Calculated properties

| crystal | space group | system | functional | remark | result |
|---|---|---|---|---|---|
| ScIBr | P21/m | sheet, 1 layer | LDA | doubtful: the cells may differ in a second way, such as a distortion that only some of them made, so their differences needn't come from the stated change | electronic DOS in a window of about ±0.2 eV centered on the Fermi energy 0.755 states/eV per atom |
| ScInAl2N4 | Pmm2 | neutral In vacancy, 32-atom cell | r2SCAN+D3(BJ)-ATM | doubtful: the moment doesn't fit the electron count, so bands are partly filled on this k-mesh | computed maximum gap around the Fermi energy 1.654 eV; computed HOMO-LUMO gap 0.000 eV |